amorphous 22.1In2O3–20.7Ga2O3–41.4ZnO–15.7SnO2 (mol%) by r2SCAN with HSE06's shift (remark: a learned potential made the glass) -> refractive index n at λ = 633 nm 2.027
amorphous Fe71Zr17Co12 by r2SCAN (remark: a learned potential made the glass) -> mass density (ρ) 7.571 g cm⁻³, CN_avg 12.5, average bond distance 2.685 Å, E_form 0.0433 eV per atom
amorphous 72.4Al2O3–27.6ZrO2 (mol%) by r2SCAN with HSE06's shift (remark: a learned potential made the glass) -> calculated optical band gap Eg from the Tauc plot 5.67 eV, refractive index n at λ = 633 nm 1.770
amorphous 41.7In2O3–25Ga2O3–33.3GeO2 (mol%) by r2SCAN with HSE06's shift (remark: a learned potential made the glass) -> refractive index n at λ = 633 nm 1.986
a-Ge50Se35Te15 by r2SCAN+rVV10 (remark: a learned potential made the glass) -> mass density (ρ) 5.024 g cm⁻³, Young's modulus E 30.4 GPa, CN_avg 3.02, average bond distance 2.541 Å, E_form -0.0619 eV per atom
amorphous 71.8SiO2–17.9Al2O3–10.3La2O3 (mol%) by r2SCAN (remark: a learned potential made the glass) -> E_form -3.107 eV per atom
amorphous Sn52In38Zn10 oxide by r2SCAN (remark: a learned potential made the glass) -> low-frequency dielectric constant 14.7
amorphous 51HfO2–28BaO–21TiO2 (mol%) by r2SCAN (remark: a learned potential made the glass) -> low-frequency dielectric constant 17.0